First-principles data

MgLa2SiO6 (R-3), Cu substituting for Mg, 1 in 7 by CAM-B3LYP -> calculated energy gap between occupied and unoccupied states 6.407 eV, cell spin magnetic moment 1 μB, maximum spin magnetic moment on a single atom 0.795 μB
La4InTe3 (I4/mmm) by MACE-MPA-0 (machine-learned potential) -> atomic volume 34.5 Å^3/atom
NiAl2O4 (I41/amd), Te_Al center, 1 out of 8 by DFT-PBEsol -> DOS within ~0.4 eV of EF 0.378 states/eV per atom, spin polarization near the Fermi level -99.18 %, cell spin magnetic moment 7 μB, maximum spin magnetic moment on a single atom 1.458 μB
MgAg14Al (Amm2), v_Ag^0 center (site 2 of 7), supercell of 32 atoms by DFT (r2SCAN) (remark: doubtful) -> DOS within ~0.4 eV of EF 0.301 states/eV per atom
In8Al (I4/mmm) by DFT-PBEsol (remark: without LO-TO splitting) -> highest-frequency Γ mode without LO–TO splitting 148 cm^-1
CaGeO3 perovskite (Pnma), (001) slab, 10.5 Å thick by HISS -> E_vac − E_CBM 3.85 eV
Ca2Ni (Cmcm), (001) surface, 9.9 Å film by DFT (r2SCAN) -> E_surf 0.71 J/m^2
Pt2CuAl (P4/mmm), Ag_Al center, 1 out of 8 by r2SCAN+rVV10 -> substitutional energy 2.58 eV
Ba3SrNb2O9 (P-3m1) by DFT (r2SCAN) -> C44 60.75 GPa, νH 0.261, longitudinal sound speed in the polycrystalline material 5.430 km/s, vt (polycrystal) 3.090 km/s, Debye temperature ΘD from the average sound velocity 408.5 K
MnB2 (P6/mmm), Ga_B center, 1 out of 16 by hybrid DFT (HSE06) -> DOS within ~0.4 eV of EF 0.073 states/eV per atom, cell spin magnetic moment 0.000 μB, maximum spin magnetic moment on a single atom 3.280 μB
Nb2MoGa2 (P4/mbm), (101) slab, 10.9 Å thick by DFT-PBEsol -> work function Φ 4.08 eV
TiPtCuAl (F-43m), (110) slab, 8.6 Å thick by optB88-vdW (remark: doubtful: it includes the strain energy of another functional's geometry) -> E_surf 1.80 J/m^2
LaFeCN (P4/nmm) by r2SCAN-L -> DOS within ~0.4 eV of EF 0.418 states/eV per atom
ZrTi5C6 (C2/m), (010) surface, 9.3 Å film by DFT (r2SCAN) -> work function Φ 3.83 eV
ScTaC2 (Pmmn), B_C center (next to 2 Sc and 4 Ta), 6.25% B substitution by DFT (r2SCAN) -> DOS within ~0.4 eV of EF 0.176 states/eV per atom
Ni4Cu3 (I4/mmm), v_Cu^0 center (next to 8 Cu and 4 Ni), supercell of 35 atoms by DFT-PBEsol -> DOS within ~0.4 eV of EF 1.186 states/eV per atom, spin polarization near the Fermi level -43.12 %, cell spin magnetic moment 8.759 μB, maximum spin magnetic moment on a single atom 0.490 μB
NaCl-type BaO, Ce_Ba center, 12.5% Ce substitution by DFT (r2SCAN) (remark: doubtful: the moment doesn't fit the electron count, so bands are partly filled on this k-mesh) -> cell spin magnetic moment 0.969 μB, maximum spin magnetic moment on a single atom 0.750 μB
Fe3GaSi2 (P6/mmm), Co_Fe center, 11.1% Co substitution by DFT-PBEsol -> cell length a 4.892 Å, length of lattice vector c 3.755 Å, average bond length at the dopant site (10 nearest neighbors) 2.406 Å, volumetric strain based on volume per atom -0.441 %
CrIr3 (Pm-3m), (311) surface, 6.8 Å film by DFT-PBEsol -> work function Φ 4.93 eV
Sr2TiPd3As4 (P-4m2) by DFT (r2SCAN) -> cell length a 4.361 Å, length of lattice vector c 10.64 Å
ZnO2 (Pa-3), Mg_Zn center, 1 out of 16 by PET-OMat-S (machine-learned potential) -> substitutional energy -2.85 eV
Rb2SiS3 (C2/m) by hybrid DFT (HSE06) -> calculated largest gap near EF 3.928 eV, calculated energy gap between occupied and unoccupied states 3.928 eV
TaPdNiTe3, Pd_Ni^0 center in a sheet, 36-atom supercell, elemental reference states by DFT (r2SCAN) (remark: doubtful: it includes the strain energy of another functional's geometry) -> E_f 0.23 eV
Ni7Al3 (C2/m), (010) slab, 3.6 Å thick by optPBE-vdW -> work function Φ 4.82 eV